CuAu-I ordered GaInAs$_2$, Vac$_\text{In}$-H$_\text{i}$ pair, In and Ga in alternate (001) planes (the real alloy is mostly random), charge -1, Cs symmetry, local vibrational mode: the highest of 3, mainly a stretch of As-H
functional: DFT-r2SCAN
remark: a nearby empty level may soften the modes too much
isotope shift of the harmonic wavenumber (D in place of the defect's H): -624.6 cm-1
harmonic H/D wavenumber ratio (D in place of the defect's H): 1.405

Ru(0001), with a full layer of H in fcc hollows, C atom (in C16H40N4Ta, which has no bond to the surface; bonded to 2 H, N and C; one of 6 alike) of reacted Ta(NtBu)(NEt2)3 (turned into C16H40N4Ta (with H from the slab, with no bond to the surface)), coverage 0.63 per nm²
functional: r²SCAN ΔSCF on r²SCAN+rVV10 geometries
remark: not checked against measurements; other products may be lower
initial-state part of the C 1s shift (relative to C bonded to 2 H, N and C in gaseous Ta(NtBu)(NEt2)3, a mean over 6 such atoms, after adding the adsorbate-free surface's work function): 1.91 eV